First-principles data

compound & space group & case & method & remark & ionization potential [eV] \\
\hline
Sr2Nb2O7 & Cmc21 & (150) surface, ending in SrO2 over Nb, from the bulk band edges & DFT-HSE06 & - & 7.3 \\
triclinic C$_7$H$_9$Cl$_4$Hg$_2$NO & P$\bar{1}$ & (010) surface, Hg termination above Cl, from the bulk band edges & DFT-HSE06 & - & 7.9 \\
MgZnCoF6 & P-31c & (10-10) surface, ending in ZnF2 (out of ZnCoF4) over CoF2 (out of ZnCoF4) and Mg2F4, from the bulk band edges & r²SCAN+U & - & 6.8 \\
Ruddlesden-Popper Ba2ZrO4 & I4/mmm & (110) surface, ending in half a plane of O over Ba2ZrO2, from the bulk band edges & DFT-HSE06 & - & 6.1 \\
alpha-B$_2$O$_3$ & - & (01$\bar{1}$1) surface, BO$_2$ termination above O, from the bulk band edges & DFT-HSE06 & - & 9.6 \\
trigonal Bi$_2$Mg$_4$O$_9$ & P$\bar{3}$c1 & (0001) surface, Mg termination above 3 O, from the bulk band edges & DFT-HSE06 & - & 6.8 \\
monoclinic Ag$_2$MgF$_8$ & P2$_1$/c & (011) surface, F termination above F (out of AgF), Ag (out of AgF), F and F, from the bulk band edges & DFT-HSE06 & - & 11.1 \\
tetragonal FePdTeO$_6$ & P4$_2$nm & (100) surface, O termination above 2 O, from the bulk band edges & DFT-r2SCAN & - & 7.0 \\
monoclinic LiCaMgSiN$_3$ & C2/m & (11$\bar{2}$) surface, Li termination above MgSiN, from the bulk band edges & DFT-r2SCAN & - & 3.4 \\
orthorhombic K$_2$Na$_3$SiP$_3$ & Pnma & (001) surface, Na termination above P, from the bulk band edges & r²SCAN+rVV10 & - & 3.3 \\
triclinic Lu$_4$Zr$_3$O$_{12}$ & P1 & (1$\bar{3}$2) surface, O termination above Lu$_4$Zr$_3$O$_{11}$, from the bulk band edges & DFT-r2SCAN & - & 5.8 \\
trigonal Ba$_3$MgTa$_2$O$_9$ & P$\bar{3}$m1 & (0001) surface, half a layer of Mg termination above Ba, from the bulk band edges & DFT-HSE06 & - & 4.8 \\
trigonal Nd$_2$TeS$_2$ & P$\bar{3}$m1 & (0001) surface, S termination above Nd, from the bulk band edges & r²SCAN+rVV10 & 4f levels left out & 5.9 \\
tetragonal ZnIn$_2$Se$_4$ & I$\bar{4}$ & (001) surface, half a layer of In termination above 2 Se, from the bulk band edges & r²SCAN+rVV10 & - & 5.8 \\
monoclinic C$_{16}$H$_6$O$_8$Zn$_2$ & C2/c & (10$\bar{1}$) surface, O termination above CO and H, from the bulk band edges & r²SCAN+rVV10 & - & 8.3 \\
monoclinic NaBC$_6$H$_3$F$_5$ & P2$_1$ & (100) surface, HF termination above F, from the bulk band edges & r²SCAN+rVV10 & - & 6.1 \\